Simulation summary

Na6OTe2 in P-3m1, No. 164; MACE-MPA-0 (machine-learned potential); VRH shear modulus G: 16.73 GPa; VRH Young's modulus: 41.45 GPa; elastic constant C11: 49.31 GPa; elastic constant C12: 13.07 GPa; elastic constant C13: 17.47 GPa; elastic constant C33: 43.01 GPa
Sc2ZrNiCu2Al3 in Amm2, No. 38, neutral scandium on the copper site (ScCu), 36-atom supercell, referenced to the pure elements; LDA (remark: doubtful: it includes the strain energy of another functional's geometry); defect formation enthalpy ΔHf: 1.90 eV